Within HSE06+D3, C4H5BrClN3 (P-1) ((001) biaxial strain, ε = +3%) is found to have a longest distance from Br to its first shell of neighbours of 1.869 Å and a strain normal to the (001) plane of -2.525 %.
AuSe2Br6 (P-1) (pressurized to 3 GPa) was studied in r²SCAN+D3(BJ) (remark: doubtful), where its longest distance from Br to its first shell of neighbours equals 2.567 Å.
Within r²SCAN, Rb2MnBr4 (Fmmm) (+2% uniaxial strain along [001]) is found to have a longest distance from Br to its first shell of neighbours of 2.708 Å and a mean transverse strain of -0.491 %.
Within r²SCAN+D3(BJ), C10H4Br4N2 (Cc) (pressurized to 2 GPa) is found to have a longest distance from Br to its first shell of neighbours of 1.899 Å and a change in volume of -11.63 %.